- amorphous Al₂O₃ surface bearing 7.2 OH groups per nm², reaction C8H11O3Si* + H* → C8H12O3Si at a full inhibitor layer of trimethoxy(phenyl)silane (bound by SiPh(OMe)3 + H* → SiC8H11O2* + CH4O; 1.8 per nm²), 1.11 nm² cell: transition-state theory on rev-vdW-DF2//r2SCAN+rVV10 (remark: r2SCAN+rVV10 missed its lab check on layers' densities and losses; one patch of a glass that a learned potential made; the slab has a lower form) log10(r_net / s⁻¹) per site at 150 °C, competing reactions neglected 0.6, log10(r_net / s⁻¹) per site at 250 °C, competing reactions neglected 4.4, log10(r_net / s⁻¹) per site at 350 °C, competing reactions neglected 7.0, log10(r_net / s⁻¹) per site at 450 °C, competing reactions neglected 8.8
- bare Co(0001), bis(cyclopentadienyl)dimethylhafnium adsorbed, 0.84 nm² cell, gas at 10 Pa: transition-state theory on r2SCAN+rVV10 common logarithm of the fraction of sites occupied by the intact molecule at equilibrium at 250 °C, disregarding reactions -2.0
- bare copper(111), reaction [C2H5S]* + HfCl4 → Cl* + [C2H5S]HfCl3 at a full inhibitor layer of diethyl disulfide (bound by Et2S2 → 2 C2H5S*; 2.7 per nm²), 1.48 nm² cell, gas at 10 Pa: transition-state theory on rev-vdW-DF2//r2SCAN+rVV10 (remark: not checked against measurements; from a constrained structure, not a true saddle; the products lie above the transition state; the separated products may be too high; the top may be a constrained point on the way into the layer; with estimated vibrations) log10(r_net / s⁻¹) per site at 150 °C, competing reactions neglected -2.5, log10(r_net / s⁻¹) per site at 250 °C, competing reactions neglected -0.9, log10(r_net / s⁻¹) per site at 350 °C, competing reactions neglected 0.1
- bare (100) face of TiN, reaction [C5H7O2]* + RuCpEt(CO)2 → Et* + [C5H7O2]Ru(C5H5)(CO)2* (RuCpEt(CO)2 = dicarbonyl(cyclopentadienyl)(ethyl)ruthenium) at a full inhibitor layer of acetylacetone (enol) (bound by Hacac → C5H7O2* + ½ H2; 3.4 per nm²), 1.78 nm² cell, gas at 10 Pa: transition-state theory on r2SCAN+rVV10 (remark: not checked against measurements; from a constrained structure, not a true saddle; its electronic state is in doubt; with estimated vibrations) log₁₀ of the Arrhenius prefactor for the surface reaction starting from the adsorbed state, in s⁻¹, at 250 °C 12.0, log10 of the first-order rate constant for reaction of the adsorbed species, in s⁻¹, at 250 °C -32.4